First-principles data

## chalcopyrite ZnSiAs2 (space group I-42d), -2% biaxial strain in the (100) plane
PBEsol results
remark: doubtful
relative change in the (100) interplanar spacing: 1.942 %

## triiron carbide (Fe3C) (space group Pnma, #62), +0.75% isotropic strain within the (100) plane
PBEsol results
remark: doubtful
relative change in the (100) interplanar spacing: -0.604 %

## Ba2ZrTiO6 (space group Amm2), +2% biaxial strain in the (100) plane
PBE results
relative change in the (100) interplanar spacing: -1.279 %

## Ti4NiP (space group P4/mcc, #124), -1.5% isotropic strain within the (100) plane
PBEsol results
remark: doubtful
relative change in the (100) interplanar spacing: 1.734 %

## γ-tungstic oxide, -2.4% isotropic strain within the (100) plane
PBEsol results
relative change in the (100) interplanar spacing: 1.083 %

## SrCu2B2O6 (space group I4/mcm, #140), +2% isotropic strain within the (100) plane
PBE results
remark: not the ground state; doubtful
relative change in the (100) interplanar spacing: -1.012 %

## CoTiNi2Ge4 (space group Pm, #6), +3% isotropic strain within the (100) plane
PBEsol results
relative change in the (100) interplanar spacing: -4.058 %

## AgCu2Sn (space group Amm2), +0.75% biaxial strain in the (100) plane
PBEsol results
remark: doubtful
relative change in the (100) interplanar spacing: -0.923 %

## NiCuAl (space group I4mm, #107), -2% isotropic strain within the (100) plane
PBEsol results
remark: doubtful
relative change in the (100) interplanar spacing: 4.131 %

## Ca3LaGe8 (space group P-4m2, #115), +0.5% isotropic strain within the (100) plane
r2SCAN results
remark: doubtful
relative change in the (100) interplanar spacing: -0.936 %

## TaReSi (space group Ima2), +0.5% biaxial strain in the (100) plane
r2SCAN results
relative change in the (100) interplanar spacing: -0.622 %

## TaNbV2O10 (space group Pm, #6), +2.4% isotropic strain within the (100) plane
r2SCAN results
relative change in the (100) interplanar spacing: -2.284 %

## Pd3HgCd3Sn (space group Pm, #6), +2% isotropic strain within the (100) plane
PBE results
relative change in the (100) interplanar spacing: -1.522 %

## L10 NiCu (space group P4/mmm, #123), +3% isotropic strain within the (100) plane
PBE results
remark: doubtful
relative change in the (100) interplanar spacing: -2.069 %

## Ti3NbO8 (space group P2/m, #10), -1.5% isotropic strain within the (100) plane
PBE results
relative change in the (100) interplanar spacing: 1.810 %